First-principles data

PET-MAD-S 1.6 (machine-learned potential) run on cubic CaAlF6 [Fm-3m] (remark: without LO-TO splitting) finished: highest zone-center phonon frequency = 603 cm⁻¹